DFT results

With DFT-HSE06, we obtain for Al$_{2}$AgLiSe$_{4}$ [I$\bar{4}$] (lattice fixed to that of LiAgGa$_{2}$Se$_{4}$) a calculated band gap E$_{g}$ of 3.08 eV.

With DFT-HSE06, we obtain for HgCd3S4 [R3m] a cell parameter a of 4.175 angstrom, a lattice parameter c of 40.86 angstrom, a ρ of 5.381 g/cm3 and an average distance from each atom to its closest neighbor of 2.554 angstrom.

Calculations on HfSn2PtS8 [C2/m] with LAK yield a calculated band gap E$_{g}$ of 1.12 eV.

With DFT-PBEsol, we obtain for CdCa$_{2}$O$_{3}$ [C2/c] a cell volume per atom of 13.2 Å³ per atom.

Calculations on Pt$_{2}$VHfSe$_{8}$ [P2/m] (ferromagnetic order) with r2SCAN+D3(BJ) yield a mean density of states in a window of roughly ±0.4 eV centred on E$_{F}$ of 0.352 states/eV per atom, a spin polarisation near the Fermi level of 40.52 % and a maximum spin magnetic moment on a single atom of 1.538 Bohr magnetons.

Calculations on NiPt$_{3}$MnFe [P4mm] (under 4 GPa) with DFT-r2SCAN (remark: not the ground state) yield a net magnetic moment μ of 1.46 μB/atom.

Calculations on Mg3Nb2Se8 [C2/m] with DFT-HSE06 yield a cell volume per atom of 25.5 Å³ per atom.

With r2SCAN+rVV10, we obtain for V2Se3Te [P-6m2] a calculated band gap E$_{g}$ of 0.00 eV.

With mBEEF, we obtain for C$_{2}$F$_{3}$N [Cmc2$_{1}$] (under 3 GPa) a calculated band gap E$_{g}$ of 7.49 eV.

Calculations on Bi$_{2}$Fe [I4/mcm] (spin-parallel state) with rev-vdW-DF2 yield a mean density of states in a window of roughly ±0.4 eV centred on E$_{F}$ of 0.944 states/eV per atom, a spin polarisation near the Fermi level of -62.87 % and a maximum spin magnetic moment on a single atom of 2.394 Bohr magnetons.

With DFT-r2SCAN, we obtain for Al$_{4}$Cu$_{2}$Co [C2/m] a cell volume per atom of 13.2 Å³ per atom.

Calculations on PdCoFeMn [I$\bar{4}$m2] with DFT-PBEsol (remark: not the ground state) yield a min. optical phonon freq. at Γ (imag. as negative) of 155.3 cm-1.

Calculations on NbZrCN [Pmma] ((001)-plane biaxial strain: +0.5%) with DFT-r2SCAN yield a d$_{max}$ from C to its first coordination shell of 2.312 angstrom and a (001) out-of-plane strain of -0.279 %.

With DFT-r2SCAN, we obtain for MgInSb [R3m] a cell volume per atom of 27.7 Å³ per atom.

With DFT-PBEsol, we obtain for Tl$_{2}$PdIr$_{2}$FeTi$_{2}$ [P$\bar{4}$m2] a cell volume per atom of 15.5 Å³ per atom.

With DFT-r2SCAN, we obtain for Cd$_{3}$MgSeTe$_{3}$ [P3m1] a cell volume per atom of 33.2 Å³ per atom.

With DFT-PBEsol, we obtain for AlGa$_{3}$O$_{6}$ [Cmc2$_{1}$] a formation enthalpy of -2.16 eV atom⁻¹.

With DFT-PBEsol, we obtain for MnCo [P3m1] ((10$\bar{1}$0)-plane biaxial strain: +2.4%) a cell volume per atom of 10.5 Å³ per atom.

With PET-OMAD-S (machine-learned potential), we obtain for Ga$_{4}$Pd$_{2}$Sc$_{3}$ [P$\bar{6}$] a formation enthalpy of -0.82 eV atom⁻¹.

With DFT (LDA), we obtain for TlAgNa$_{2}$F$_{6}$ [R3] ((11$\bar{2}$0)-plane biaxial strain: -2%) (remark: doubtful) a m$_{h}$* (harmonic average over directions) of 9.033 m_0.

Calculations on Ni$_{5}$Ru [Amm2] with MACE-MPA-0 (machine-learned potential) yield a formation enthalpy of 0.08 eV atom⁻¹.

Calculations on InNi$_{2}$Ti$_{2}$ [P4/mbm] with LAK yield a mean density of states in a window of roughly ±0.2 eV centred on E$_{F}$ of 0.514 states/eV per atom.

With rVV10, we obtain for MnLa$_{2}$CdO$_{6}$ [R$\bar{3}$] a m$_{h}$* (harmonic average over directions) of 3.057 m_0, an arithmetic mean of the Voigt and Reuss shear moduli of 35.33 GPa, a Hill-averaged Young's modulus of 97.59 GPa, a single-crystal elastic constant C11 of 222.1 GPa, a single-crystal elastic constant C12 of 117.7 GPa and a single-crystal elastic constant C13 of 85.96 GPa.

Calculations on BaLaFe2O5 [P4/mmm] (spins ferromagnetic) with DFT-PBEsol yield a cell parameter a of 3.902 angstrom, a lattice parameter c of 7.507 angstrom, a ρ of 6.796 g/cm3 and an average distance from each atom to its closest neighbor of 2.112 angstrom.

With DFT-r2SCAN, we obtain for Ni$_{3}$PtPd$_{2}$ [R$\bar{3}$m] a mean density of states in a window of roughly ±0.4 eV centred on E$_{F}$ of 0.924 states/eV per atom, a spin polarisation near the Fermi level of -59.52 % and a maximum spin magnetic moment on a single atom of 0.979 Bohr magnetons.

With DFT (LDA), we obtain for Na$_{2}$HI [P4/mmm] a formation enthalpy of -0.79 eV atom⁻¹.

With DFT-PBEsol, we obtain for In$_{2}$CaSb [P4/mmm] (remark: doubtful) a Fermi-surface average of v$_{F}$ of 7.539 10⁵ m/s.

With PET-OMat-S (machine-learned potential), we obtain for Li3BiSe4 [I-42m] a formation enthalpy of -0.69 eV atom⁻¹.

With HSEsol, we obtain for Rh$_{2}$TaMg [Fm$\bar{3}$m] a mean density of states in a window of roughly ±0.2 eV centred on E$_{F}$ of 0.521 states/eV per atom and a Fermi-surface average of v$_{F}$ of 4.399 10⁵ m/s.

Calculations on alpha-NbO2 [I41/a] with DFT (LDA) yield a calculated smallest direct gap of 0.453 eV.

Calculations on UAu2Si2 [P4/nmm] with DFT-PBEsol (remark: not the ground state) yield a formation enthalpy of -0.18 eV atom⁻¹.

Calculations on PbGeSi [P$\bar{3}$m1] ((0001)-plane biaxial strain: +2.4%) with PET-MAD-S 1.6 (machine-learned potential) yield a cell volume per atom of 27.0 Å³ per atom.